OH-terminated amorphous SiO<sub>2</sub> (4.1 OH nm⁻²), reaction O-H* + Mo(NMe2)4 → O-Mo(NMe2)3* + HNMe2 (Mo(NMe2)4 = tetrakis(dimethylamido)molybdenum), simulation cell cross-section 1.45 nm² / rev-vdW-DF2//r2SCAN+rVV10 (remark: not checked against measurements; one patch of a glass that a learned potential made; the slab has a lower form) / ΔE, separated reactants → separated products -1.06 eV
bare Mo(110), reaction MoO2Br2 → MoO2Br2* (between the inhibitors) at a full inhibitor layer of bis(dimethylamino)dimethylsilane (bound by SiMe2(NMe2)2 → SiC6H17N2* + ½ H2; 2.0 per nm²), 1.54 nm² cell / rev-vdW-DF2//r2SCAN+rVV10 (remark: not checked against measurements; the inhibitors move aside, over an unknown barrier; the top may be a constrained point on the way into the layer) / E<sub>TS</sub> − E(separated reactants) -0.90 eV
vacuum-separated Hf<sub>0.5</sub>Zr<sub>0.5</sub>O<sub>2</sub> (011) slab containing 8 cation planes and constructed from the non-centrosymmetric orthorhombic structure (space group Pca2_1), polar axis along c, alternating Hf/Zr layers, 3 F⁻ added to the positive face and 3 F substituted for O on the negative face per 1×2 cell (75 Å²) / r2SCAN+rVV10 (remark: not checked against measurements) / average cation Bader charge in cation layer 1 (counted from the positive polar surface) 2.63 e / average cation Bader charge in cation layer 2 (counted from the positive polar surface) 2.67 e / average cation Bader charge in cation layer 3 (counted from the positive polar surface) 2.66 e / average cation Bader charge in cation layer 4 (counted from the positive polar surface) 2.67 e / average cation Bader charge in cation layer 5 (counted from the positive polar surface) 2.67 e / average cation Bader charge in cation layer 6 (counted from the positive polar surface) 2.66 e
gaseous RhOI⁻, anion of: iodooxorhodium / ωB97M-V//ωB97X-D3(BJ) / ground-state multiplicity 4
second transition state in the aqueous cleavage of the Al-O bond of Al(OH)2(H2O)-OSi(OH)3 (a cluster model of a silicate of Al) by HBr, 3 further explicit waters, etchant at 1 mol/L, its parts already together, a path on which the metal first binds the new group; at this point: Al-O breaks / ωB97M-V/SMD//B3LYP-D4 / Wiberg index of the scissile Al–O bond to the leaving group 0.15 / charge of the central Al in Knizia's intrinsic atomic orbital scheme 1.34 e / IAO atomic charge on the departing O atom -0.87 e
an isolated pair of neutral Si and Xe atoms, lowest electronic state found, relative to the separate atoms / scalar-relativistic Hartree-Fock (remark: not checked against measurements) / pair potential V(r) at r = 1.2 Å 75.59 eV / pair potential V(r) at r = 1.3 Å 54.12 eV / pair potential V(r) at r = 1.4 Å 38.49 eV / pair potential V(r) at r = 1.5 Å 27.20 eV / pair potential V(r) at r = 1.6 Å 19.16 eV / pair potential V(r) at r = 1.8 Å 9.505 eV
SrIrIn4 (space group Pmma), r2SCAN structure, axes b < c < a / r2SCAN + SOC / ballistic-limit conductance per cross-sectional area, current crossing the (001) plane 0.193 ×10¹⁵ S/m² / ballistic-limit conductance per cross-sectional area, current crossing the (100) plane 0.173 ×10¹⁵ S/m² / ballistic-limit conductance per cross-sectional area, current crossing the (010) plane 0.290 ×10¹⁵ S/m² / ballistic-limit conductance per cross-sectional area, current crossing the (110) plane 0.279 ×10¹⁵ S/m² / ballistic-limit conductance per cross-sectional area, current crossing the (101) plane 0.194 ×10¹⁵ S/m² / ballistic-limit conductance per cross-sectional area, current crossing the (011) plane 0.280 ×10¹⁵ S/m²
amorphous In-Ga-Zn oxide (In:Ga:Zn = 5:1:3), O atom (neighbours Ga at 1.80 Å (which has 4 O), In at 2.13 Å (5 O), In at 2.15 Å (5 O); 3.21 Å from the defect) at an O vacancy (charge +1; the missing O was bonded to 3 In and 1 Zn; nearest metals Zn at 1.8 Å, In at 2.1 Å, In at 2.2 Å, In at 2.8 Å and Zn at 3.0 Å) / r2SCAN (remark: a learned potential made the glass; it may ionize in a larger cell; this form is never the stable one in HSE06) / site-projected s spin magnetisation (PAW sphere) 0.007 electrons / atomic p spin population (PAW sphere) 0.027 electrons
restructured fluorinated (-111)-oriented monoclinic ZrO<sub>2</sub> surface with F, after exchanging 4.5 × 10¹⁴ O atoms/cm² for 2 F apiece, 1.33 nm^2 surface supercell / r2SCAN+rVV10 (remark: a rebuilt layer, which a real surface needn't reach) / highest occupied state of the slab's upper half relative to the vacuum level -8.95 eV / E<sub>CBM</sub> − E<sub>vac</sub> for the slab's top half -4.05 eV
polar orthorhombic (Pca21) Hf<sub>0.5</sub>Zr<sub>0.5</sub>O<sub>2</sub> with Sc on 6.25% of the cation sites and Ta on 6.25% of the cation sites, stress-free, single Hf<sub>14</sub>Zr<sub>14</sub>Sc<sub>2</sub>Ta<sub>2</sub>O<sub>64</sub> special quasirandom structure, collective polarization reversal through the nonpolar tetragonal intermediate / r2SCAN+rVV10 (remark: not checked against measurements) / activation barrier for ferroelectric switching 63.5 meV per formula unit / energy difference between the reversed and initial states at fixed dopant positions -1.2 meV per formula unit / spontaneous polarization P<sub>s</sub> (half the switched charge along c) 54.0 μC/cm²
reaction RuCl2(CO)3(g) + 2 SiH(CH3)3(g) → Ru(s) + 2 SiCl(CH3)3(g) + 3 CO(g) + H2(g) / ωB97M-V with measured sublimation enthalpies (remark: this method missed its lab check) / Δ<sub>r</sub>H(298 K) -1.53 eV
substitutional Cl impurity at a lattice site 1.2 Å beneath the (110) surface of Rh, Cl moves off-site on relaxation / BEEF-vdW on rescaled rev-vdW-DF2 geometries (remark: the same calculation in rev-vdW-DF2 missed its lab check on pure metals) / reaction energy for substituting Cl for Rh, consuming HCl(g) and yielding ½ H<sub>2</sub>(g) and Rh(s) 0.00 eV / E<sub>seg</sub> (vs. equivalent site 5.2 Å deep, negative when this site is preferred) -3.39 eV
previously adsorbate-free noncrystalline HfO<sub>2</sub> surface in which 7.5 oxygen atoms per nm² have been exchanged for sulfur, 1.20 nm^2 surface supercell / RPBE//r2SCAN+rVV10 (remark: a rebuilt layer, which a real surface needn't reach; one patch of a glass that a learned potential made; the slab may be too thin) / vacuum-level shift ΔE<sub>vac</sub> from the unmodified surface, with the slab-interior potential as reference 1.11 eV
amorphous Al2O3 with 7.2 OH per nm², reaction [C8H17S]* + Mo(CO)6 → [C8H17S]Mo(CO)5* + CO at a full inhibitor layer of 1-octanethiol (bound by OctSH + OH* → C8H17S* + H2O; 4.5 per nm²), 1.11 nm² cell / r2SCAN+rVV10 (remark: an unconfirmed saddle; one patch of a glass that a learned potential made; the slab has a lower form) / Bader charge on the reacting S atom in the transition state -0.72 e / Bader charge on the reacting Mo atom in the transition state 1.45 e / Bader charge on the reacting C atom in the transition state 1.06 e
amorphous oxide of In and Ga in the atomic ratio 3:1, O atom (bonded to 4 In; 3.41 Å from the defect) at an O vacancy holding one H (charge +1; as H on metal; the missing O was bonded to 3 In and 1 Ga; nearest metals Ga at 1.8 Å, In at 2.3 Å, In at 2.4 Å, In at 2.8 Å and In at 3.7 Å) / LAK on r2SCAN geometries (remark: such values missed their lab check; a learned potential made the glass) / electric quadrupole coupling constant C_Q of the O-17 nucleus 3.51 MHz
bare W(110), reaction MoO2Cl2 → MoOCl2* + O* at a full inhibitor layer of acetylacetone (enol) (bound by Hacac → C5H7O2* + ½ H2; 2.7 per nm²), 1.48 nm² cell, gas at 10 Pa / transition-state theory on rev-vdW-DF2//r2SCAN+rVV10 (remark: not checked against measurements; from a constrained structure, not a true saddle; the rate leaves out the wait in a deeper state, so may be far too fast; the top may be a constrained point on the way into the layer; with estimated vibrations) / log10 of the net turnover frequency in s⁻¹ at 250 °C, neglecting competing reactions -1.7 / log10 of the net turnover frequency in s⁻¹ at 400 °C, neglecting competing reactions -1.4 / log10 of the net turnover frequency in s⁻¹ at 550 °C, neglecting competing reactions -1.2